DFT results

We ran DFT-r2SCAN on monoclinic Mo₂Co₃Ir₃ (Pm, No. 6) and found that its log moment slope with log volume is 2.36 and its hydrostatic bulk modulus is 279 GPa. We ran r2SCAN+rVV10 on Sr3As2F (C2/c) and found that its field gradient Vzz (F) is 1.79 ×10²¹ V/m² and its field gradient's asymmetry (F) is 0.65.